DFT results

Ti2MnSe4S2 (C2/m, #12); r2SCAN+rVV10; E_form -1.18 eV atom⁻¹
Sr2NiCu (P63/mmc); r²SCAN; E_form -0.04 eV atom⁻¹